Computed values

r2SCAN gives HoIr2 (space group Fd-3m) a plasma energy of 2.5 eV, a root mean square Fermi speed of 0.29 ×10⁶ m/s, a states of both spins at Fermi level of 0.52 per eV per atom, an electron phonon coupling lambda of 0.36, a transport electron phonon coupling of 0.43 and a phonon energy below which half of the transport coupling lies of 11 meV.

r2SCAN+rVV10 predicts that Ag2CdSiSe4 (space group I-42m) has a nearest neighbours (Si–Se) of 2.29 Å, a nearest neighbours (Ag–Se) of 2.62 Å and a nearest neighbours (Cd–Se) of 2.67 Å.

r2SCAN gives Mg4CdS5 (space group I-4m2) a largest longitudinal e of 0.35 C/m², a largest longitudinal d of 5.8 pC/N, a largest shear d of 10.4 pC/N, a size of hydrostatic d of 0.0 pC/N, a largest longitudinal g of 92.3 mV m/N and a largest thickness coupling k2 of 2.0 %.

r2SCAN predicts that ordered Hg0.5Zn0.5S (space group Pmc21) (calculated at 300 K) has a lattice thermal conductivity of 1.8 W/(m K), an isotopically pure lattice thermal conductivity of 1.8 W/(m K), a lattice thermal conductivity in 100 nm grains of 1.3 W/(m K), a lattice thermal diffusivity of 1.0 mm²/s, an isochoric heat capacity of 1.70 MJ/(m³ K) and a heat capacity weighted anharmonic linewidth percent of frequency of 2.8.